DFT results

Task: estimate the DFT (PBEsol) result for AlZr3HfYN2 (space group P3m1) (using the ScHfZr3AlN2 cell parameters).
Answer: nearest-neighbor distance averaged over all atoms 2.439 angstrom and average of the 12 shortest interatomic distances from the Y site 3.276 angstrom

Q: What does DFT (PBEsol) give for YRu3Si2 (space group P6/mmm) (on the lattice of YRu3Al2)?
A: The nearest-neighbor distance averaged over all atoms is 2.610 angstrom and the average of the 6 shortest interatomic distances from the Si site is 2.506 angstrom.

Task: estimate the DFT (PBEsol) result for GaAl3O6 (space group R-3) (+2% biaxial strain in the (0001) plane, other dimensions held).
Answer: nearest-neighbor distance averaged over all atoms 1.893 angstrom, shortest bond length from Al to its first coordination sphere 1.870 angstrom and maximum distance from Al to its first-shell neighbors 2.023 angstrom

Task: estimate the DFT (PBE) result for ordered Ge2.5Si0.5N4 (space group Pm) (shear strain of +3.6% between the [010] and [001] directions).
Answer: nearest-neighbor distance averaged over all atoms 1.818 angstrom, shortest bond length from Si to its first coordination sphere 1.748 angstrom and maximum distance from Si to its first-shell neighbors 1.799 angstrom

Q: What does DFT (PBEsol) give for ordered Zn0.5Cd0.5Ga0.5Al1.5O4 (space group R3m) ((0001)-plane biaxial strain: +1.5%, cell clamped out of plane)?
A: The nearest-neighbor distance averaged over all atoms is 1.962 angstrom, the shortest bond length from Ga to its first coordination sphere is 1.992 angstrom and the maximum distance from Ga to its first-shell neighbors is 2.031 angstrom.

Q: What does DFT (PBE) give for ordered Ba0.5Sr0.5TiO3 (space group Pm) ((001)-plane biaxial strain: +2.4%, cell clamped out of plane)?
A: The nearest-neighbor distance averaged over all atoms is 2.060 angstrom, the shortest bond length from Ba to its first coordination sphere is 2.806 angstrom and the maximum distance from Ba to its first-shell neighbors is 3.069 angstrom.

Q: What does DFT (PBEsol) give for SnOsO (space group Pmn21) ((001)-plane biaxial strain: +2.4%, cell clamped out of plane)?
A: The nearest-neighbor distance averaged over all atoms is 2.134 angstrom, the shortest bond length from O to its first coordination sphere is 2.071 angstrom and the maximum distance from O to its first-shell neighbors is 2.260 angstrom.

Task: estimate the DFT (PBE) result for an isolated sheet of ordered Cd0.5Zn0.5Cl2 (+1% equibiaxial in-plane strain).
Answer: nearest-neighbor distance averaged over all atoms 2.529 angstrom, distance between the outermost atomic planes 2.947 angstrom, shortest bond length from Cd to its first coordination sphere 2.652 angstrom and maximum distance from Cd to its first-shell neighbors 2.717 angstrom

Task: estimate the PBE+D3(BJ) result for TiMoSe4 (space group P-6m2) (+2.25% shear strain between [0001] and [11-20]).
Answer: nearest-neighbor distance averaged over all atoms 2.536 angstrom, shortest bond length from Ti to its first coordination sphere 2.531 angstrom and maximum distance from Ti to its first-shell neighbors 2.544 angstrom

Q: What does rev-vdW-DF2 give for ordered SnGeS1.5Se1.5 (space group C2/m) (using the Pb2Ge2S3Se3 cell parameters)?
A: The nearest-neighbor distance averaged over all atoms is 2.642 angstrom and the average of the 6 shortest interatomic distances from the Sn site is 2.779 angstrom.

Q: What does DFT (PBEsol) give for ruthenium diarsenide (RuAs2) (space group Pnnm) (using the FeAs2 cell parameters)?
A: The nearest-neighbor distance averaged over all atoms is 2.331 angstrom and the average of the 6 shortest interatomic distances from the Ru site is 2.368 angstrom.

Task: estimate the DFT (PBEsol) result for Ni3Au3Sn2 (space group Pm) (on the lattice of Ni3Cu3Sn2).
Answer: nearest-neighbor distance averaged over all atoms 2.549 angstrom and average of the 12 shortest interatomic distances from the Au site 2.659 angstrom